First-principles data

monoclinic Ba₄Cl₄ISb (space group No. 8) by DFT (PBEsol) (remark: doubtful: the cell and its end members may not have kept one structure) -> ΔE_mix vs. C2/m Ba₄SbI₅ and C2/m Ba₄SbCl₅ -13.71 meV atom⁻¹
monoclinic Ba₄Cl₃I₂Sb (space group No. 8) by revTPSS (remark: doubtful: it includes the strain energy of another functional's geometry) -> ΔE_mix vs. C2/m Ba₄SbI₅ and C2/m Ba₄SbCl₅ 18.94 meV atom⁻¹